Computed values

RPBE predicts that chlorine substituted for scandium at the coincidence-site-lattice (CSL) interface of Al3Sc(111) and Ti(0001) (0.87 nm² of interface per solute atom, supercell with 1:4 surface cells, rotation angle 0°, in-plane strains in Ti of -1.6% and -1.6%) (remark: the same calculation in r2SCAN missed its lab check; an idealized interface, with no sites tried inside the Ti; the conductor would break within itself first) has a Rice-Wang strengthening energy per solute atom (positive = strengthening, negative = embrittling), solute remaining on the Al3Sc surface of -0.52 eV.
r2SCAN+rVV10 gives Mo(C6H6)2/TiN(100), clean surface (non-dissociative adsorption, θ = 0.86 nm⁻²) a closest nonbonded contact between adsorbate C and surface Ti of 3.12 Å and a maximum change in Mo–C bond length upon adsorption of 0.010 Å.
HSE06 predicts that Sn substituting for In neighboring a vacancy on the O sublattice in IGZO (space group #10) (In and O sites in an ordered cation arrangement, the In site with 6 O neighbours (mean distance 2.19 Å), the O site with 3 In + 1 Zn (mean distance 2.12 Å), net moment of 1 μB in charge state +2 and 0 μB in charge state +1) (remark: one charge is never the lowest (negative U); the pair isn't bound at some charges; from an extrapolated curve; such barriers missed their lab check, and real ones can be far lower) has a classical e⁻ capture barrier (CCD curve crossing, q_initial = +2) of 0.01 eV.
RPBE//rev-vdW-DF2 predicts that the reaction 2 Co(EtCp)2(g) + 9/2 [Al(N(CH3)2)3]2(g) + 49/2 H2(g) → Co2Al9(s) + 27 CH3NCH2(g) + 28 CH4(g) (remark: this method missed its lab check, putting depositions too far uphill) has a ZPE-uncorrected reaction energy (electronic energies only) of -1.20 eV, a Gibbs free energy change at 200 °C for gaseous reactants and products each at 1 bar of -22.26 eV, a Gibbs free energy change at 300 °C for gaseous reactants and products each at 1 bar of -26.74 eV and a Gibbs free energy change at 400 °C for gaseous reactants and products each at 1 bar of -31.10 eV.
r²SCAN gives an O atom (bonded to 2 In and 2 Zn; 3.86 Å from the defect) at interstitial H (charge +1; as a hydroxyl; nearest metals Zn at 2.4 Å, In at 2.5 Å, In at 2.8 Å, In at 3.0 Å and In at 3.1 Å) in amorphous In-Ga-Zn oxide (In:Ga:Zn = 5:1:3) (remark: not checked against measurements; a learned potential made the glass; without the cell's charged background, about 0.2 eV higher per unit of positive charge; with the core hole its sign may differ) an O 1s binding energy shift in the initial-state approximation, relative to the O mean in the pristine film of 0.28 eV and an initial-state contribution to the O 1s binding energy shift, referenced to the same atom with no defect present of 0.33 eV.
r²SCAN gives an O atom (bonded to 2 In and 1 Ga; 2.68 Å from the defect) at an O vacancy (charge 0; the missing O was bonded to 1 In, 1 Ga and 2 Zn; nearest metals In at 1.5 Å, Ga at 1.8 Å, Zn at 1.8 Å, Zn at 2.8 Å and Ga at 3.7 Å) in In-Ga-Zn oxide (amorphous, 2:1:1 metal atomic ratio) (remark: such values missed their lab check; a learned potential made the glass) a ¹⁷O QCC (C_Q) of 4.06 MHz and an electric field gradient asymmetry parameter of 0.67.
r²SCAN predicts that an unsupported 1.12-nm-thick nanosheet with (10-10) faces, made of molybdenum phosphide (space group #187) (thickness: 8 atomic layers, termination: asymmetric (P on top), adsorbate: F (ordered, top side only), coverage: 9.7 atoms/nm²) has a relaxed interlayer distance between layers 1 and 2 from the top of 1.047 Å, a relaxed interlayer distance between layers 2 and 3 from the top of 1.845 Å and a relaxed interlayer distance between layers 3 and 4 from the top of 0.911 Å.
scalar-relativistic LDA predicts that an isolated neutral Na–Ir atom pair (most stable electronic state found, E = 0 for the dissociated atoms) (remark: not checked against measurements) has a V(r = 0.25 Å) of 8052.4 eV, a V(r = 0.3 Å) of 5131.4 eV, a V(r = 0.35 Å) of 3431.4 eV, a V(r = 0.4 Å) of 2388.9 eV, a V(r = 0.45 Å) of 1708.5 eV and a V(r = 0.5 Å) of 1239.6 eV.
B3LYP-D4/C-PCM gives the aqueous cleavage of the Si-O bond of SiH(SiH3)2-OH (a cluster model of silicon) by F⁻ (with 3 extra explicit water molecules and 1 M etchant, via an associative route) (remark: this method missed its lab check) an increase in Gibbs energy at 25 °C across the pair of points setting the barrier in ωB97M-V of 88.4 kJ/mol.
PBEsol gives the band of the wag of NH2 bonded to Si (mixed with the Si-N stretch of NH2 bonded to Si; 3 modes per cell) at the reacting site before the step N-H* + SiMe3(NMe2) → N-SiMe3* + HNMe2 on Si(100)-(2×1), with one NH2 and one H on each dimer, and every NH2 on the same side of the row (1.2 nm² cell) (remark: not checked against measurements; less sure, as it couples to atoms that were held; rough, from few k-points) an integrated IR absorption intensity per cell, summed over both in-plane polarisations of 600 km/mol.
HSE06 + Boltzmann transport with a constant mean free path predicts that Tl (space group P63/mmc) (r2SCAN structure) (remark: not checked against measurements) has an orbital MR (B ⊥ I, Bλ = 100 T nm, three-axis average) of 1.4 %, an orbital MR (B ⊥ I, Bλ = 1000 T nm, three-axis average) of 30 %, a three-axis-averaged longitudinal orbital magnetoresistance at Bλ = 100 T·nm of 0.64 % and a three-axis-averaged longitudinal orbital magnetoresistance at Bλ = 1000 T·nm of 12 %.
RPBE-D3//r2SCAN+rVV10 gives ClF3 adsorbed on the clean anatase TiO2(101) surface (non-dissociative adsorption, θ = 0.86 nm⁻²) (remark: not checked against measurements; at best metastable, as a reacted form is lower in r2SCAN+rVV10) an adsorption energy, negative when adsorption is favourable of -0.71 eV.
ωB97M-V//r2SCAN+rVV10 predicts that the reaction O-H* + Si3H8 → O-SiH(SiH3)2* + H2 on OH-terminated amorphous SiO2 (4.1 OH nm⁻²) (1.45 nm² surface unit cell) (remark: not checked against measurements; one patch of a glass that a learned potential made; the slab has a lower form) has an E(adsorbed products) − E(separated reactants) of -1.07 eV, an E(separated products) − E(separated reactants) of -1.02 eV and a by-product desorption energy of 0.05 eV.
r²SCAN predicts that a Nb vacancy at the (110) unstable stacking fault along the 1/2[1-11] slip path in niobium (space group #229) (remark: not checked against measurements) has an E_seg at the site nearest the fault plane, negative for binding of -0.739 eV.
r²SCAN gives Si3Ge in the P-4m2 structure with 2.08% substitution of Ge by B (2.5×10²⁰ cm⁻³) (ordered-alloy model without spin-orbit coupling, periodic arrangement of neutral dopant atoms, undoped bulk r2SCAN cell dimensions) (remark: the same calculation in HSE06 missed its lab check) a m_opt,c of the pristine host under rigid-band hole doping to the same carrier concentration of 0.314 m₀ and a rigid-band in-plane (⊥ c) optical effective mass of the undoped host at the same hole density of 0.319 m₀.
rev-vdW-DF2 gives an ordered monolayer of the alcohol C8H18O (R-OH → RO* + ½ H2, R = octyl) on clean Co(0001) (3.81 molecules/nm², 1 per cell) a tail gauche bond count of 0 per cell, a mean number of surface anchoring bonds of 3 per molecule and an average length of the bonds between the molecule's oxygen and surface cobalt of 2.00 Å.
DD-PBE0 on HSE06 geometries predicts that B substituting for Si in hafnium silicate (space group #141) (charge 0, spin 1/2, about Cs symmetry, nucleus: Hf with 8 O at 2.06 to 2.30 Å, 2.3 Å from the atom with the most spin) (remark: the isotropic part lacks core polarization) has a ¹⁷⁷Hf isotropic hyperfine parameter a_iso of -11.3 MHz and a ¹⁷⁷Hf dipolar HFC A_dip (A∥ = A_iso + 2A_dip) of -0.74 MHz.
r²SCAN predicts that Cl_Ni at the Σ5 (210)[001] STGB of CsCl-type NiAl (solute replacing Ni at 0.8 Å from the GB plane, coverage of 1 atom per 0.73 nm²) (remark: not checked against measurements) has an energy of the segregated solute minus that of the solute on a substitutional site in bulk NiAl of -1.43 eV.
r²SCAN predicts that Gd-substituted polar orthorhombic ZrO2 with Gd on 12.5% of cation sites and 3.12% of the O sites vacant to compensate it ((001) film, 0% biaxial strain, one Zr28Gd4O62 SQS) (remark: not checked against measurements; a more distorted form of the stress-free polar phase is lower) has an orientationally averaged static dielectric constant, clamped cell of 26.8, a clamped out-of-plane dielectric constant of the film (static) of 32.0, a one third of the trace of the optical dielectric tensor of 4.86, a static relative permittivity εr along the long axis a at constant strain of 21.3, a clamped static relative permittivity along b of 26.9 and a κ along the polar axis c (static, fixed strain) of 32.0.
B2GP-PLYP-D3(BJ)//ωB97X-D3(BJ) gives the gas-phase dissociation W(CO)5(PH3) → W(CO)5 + PH3 (remark: not checked against measurements) an energy required to break the bond at T = 0 K of 1.87 eV.
r2SCAN with semicore states predicts that a Zn atom (bonded to 4 O at 1.91 to 2.07 Å) in In-Ga-Zn oxide (amorphous, 1:1:4 metal atomic ratio) (pristine, quenched model 4) (remark: such values missed their lab check; a learned potential made the glass) has a zinc-67 quadrupolar coupling C_Q of 24.1 MHz.
PBE0-D3(BJ) predicts that gaseous SnF2(OH)2 has an electric dipole moment of 0.47 D, an orbital energy of the HOMO of -10.07 eV, a calculated energy difference between the LUMO and the HOMO of 7.48 eV, a zero-point vibrational energy of 79.7 kJ/mol, a standard entropy S° at 298 K of 369 J/(mol K) and a harmonic vibrational frequency of the most intense IR band of 3888 1/cm.
rev-vdW-DF2//r2SCAN+rVV10 predicts that the reaction Ru(HCOO)2* → Ru(HCOO)2(g) at the added Ru atom (originally bonded to 3 Ru) on Ru(0001) with an adatom (1.57 nm² cell) (remark: not checked against measurements; its electronic state is in doubt) has an etch product desorption energy of 4.48 eV.
PBEsol + non-self-consistent spin-orbit coupling on rescaled r2SCAN geometries gives tantalum nitride (space group #187) a bulk density of states at the Fermi energy of 0.0251 states/(eV atom).
r2SCAN+rVV10 predicts that an N atom (in C10H28N5Ta; bonded to 2 C and Ta; N-C 1.32 to 1.47 Å, N-Ta 2.23 Å) of reacted Ta(NMe2)5 (split into C10H28N5Ta (on Ir and O) and 2 × H (on Ir)) on Ir(111), with a quarter layer of O in fcc hollows (2×2) (coverage 0.98 per nm²) (remark: other products may be lower) has a z − z(top heavy atom of the adsorbate-free surface) of 1.6 Å.
optB88-vdW//rev-vdW-DF2 predicts that AlH3 adsorbed on θ-CuAl2(001) with Al termination (remark: the same calculation in rev-vdW-DF2 missed its lab check) has a surface binding energy of the adsorbate, Eb (negative if bound) of -1.92 eV and an E_f relative to Al(s) and H2(g) of -0.71 eV.
scalar-relativistic LDA predicts that an isolated neutral Y–Tl atom pair (collision: head-on, energy: CM frame, electronic state: lowest found) (remark: not checked against measurements) has a minimum approach distance at an energy of 300 eV of 0.979 Å, a minimum approach distance at an energy of 1000 eV of 0.731 Å and a minimum approach distance at an energy of 3000 eV of 0.531 Å.
r2SCAN + dilute-defect thermodynamics predicts that a Si-on-Pt antisite in diplatinum silicide (space group #139) (remark: not checked against measurements) has an effective defect formation energy in the stoichiometric compound at low temperature of 2.87 eV.
transition-state theory on rev-vdW-DF2//r2SCAN+rVV10 gives the reaction [C2H2N3]H* + MoCl5 → [C2H2N3]MoCl4* + HCl at a full inhibitor layer of 1,2,4-triazole (bound by triazole + OH* → C2H2N3* + H2O; 2.7 per nm²), less one molecule per cell, on amorphous Al2O3 with 7.2 OH per nm² (1.11 nm² cell, gas at 10 Pa) (remark: not checked against measurements; an unconfirmed saddle; one patch of a glass that a learned potential made; the slab has a lower form; with estimated vibrations) a lg(r_net / s⁻¹) per site, competing pathways excluded, T = 250 °C of -15.6, a lg(r_net / s⁻¹) per site, competing pathways excluded, T = 400 °C of -11.6 and a lg(r_net / s⁻¹) per site, competing pathways excluded, T = 550 °C of -9.7.
PBEsol on r2SCAN geometries gives Au substituting for W in tungsten mononitride (space group #221) (remark: not checked against measurements) a defect formation energy of dissolved Au, chemical potentials fixed by bulk Au and bulk W of 5.13 eV.
r2SCAN+rVV10 gives Ruddlesden-Popper Sr3Ti2O7 ((001) film at -0.5% biaxial strain, space group I4/mmm) (remark: not checked against measurements) a normalised weight w_O at the valence band edge of 0.98 and a normalised weight w_Ti at the conduction band edge of 0.94.
B3LYP-D4/C-PCM gives the third transition state in the aqueous cleavage of the Hf-O bond of Hf(OH)3-OY(OH)2(H2O) (a cluster model of doped or mixed HfO2) by HF with H3O⁺ (3 further explicit waters, etchant at 1 mol/L, its parts already together, a path on which the metal first binds the new group; at this point: Hf-O breaks) a Hf–O distance to the leaving group of 3.352 Å and a modulus of the imaginary frequency ωi of 51 1/cm.